amorphous Ga2O3, O atom (bonded to 3 Ga; 2.92 Å from the defect) at interstitial H (charge -1; as H on metal; nearest metals Ga at 1.5 Å, Ga at 2.6 Å, Ga at 2.6 Å, Ga at 2.7 Å and Ga at 3.4 Å) by LAK on r2SCAN geometries (remark: such values missed their lab check; a learned potential made the glass; usually not the lowest form at this charge) => quadrupole coupling C_Q of ¹⁷O 4.74 MHz